We ran DFT-PBEsol on the (110) surface of LiAgCl2 (P4/mmm) (8.0 Å film) and found that its conduction band minimum below the vacuum level is 3.66 eV. We ran rVV10 on an ultrathin sheet of GeSSeSn (No. 6) (thickness of 2 layers) (remark: doubtful) and found that its conduction band minimum below the vacuum level is 3.54 eV. We ran DFT (LDA) on an ultrathin sheet of Sb$_{2}$S$_{3}$ (diantimony trisulfide) (No. 62) (1-layer) and found that its conduction band minimum below the vacuum level is 4.57 eV. When Pb$_{3}$SeTe$_{2}$(10$\bar{1}$0) (No. 164) (7.8 Å thick) is calculated with DFT-PBEsol, the conduction band minimum below the vacuum level is 4.15 eV. When an ultrathin sheet of CdCl$_{2}$ (cadmium dichloride) (No. 166) (1-layer) is calculated with DFT (LDA), the conduction band minimum below the vacuum level is 4.03 eV. We ran DFT-PBEsol on Cd$_{2}$MgTe$_{5}$Zn$_{2}$(11$\bar{2}$0) (No. 160) (4.5 Å thick) and found that its conduction band minimum below the vacuum level is 3.21 eV. When an ultrathin sheet of ZrNBr (zirconium nitride bromide) (No. 59) (1-layer) is calculated with PBE+D3(BJ), the conduction band minimum below the vacuum level is 4.56 eV. When an ultrathin sheet of ordered SnS$_{0.5}$Se$_{0.5}$ (No. 26) (1-layer) is calculated with DFT (LDA), the conduction band minimum below the vacuum level is 3.61 eV.